Calculated properties

Q: What does r2SCAN give for wurtzite CdTe?
A: The stiffness matrix element C44 is 11.39 GPa, the isotropic Poisson ratio (VRH) is 0.348, the longitudinal sound velocity v_l (polycrystalline) is 3.224 km s⁻¹, the transverse sound velocity v_t of the polycrystalline aggregate is 1.556 km s⁻¹ and the Debye characteristic temperature from elastic data is 158.8 K.
When CdTe (cubic, F-43m) is measured, the Debye temperature is 162 K (300 K). When CdTe (zincblende, F-43m) is measured, the Poisson's ratio is 0.41, the longitudinal speed of sound is 3.4 km/s (300 K) and the transverse speed of sound is 1.7 km/s (300 K).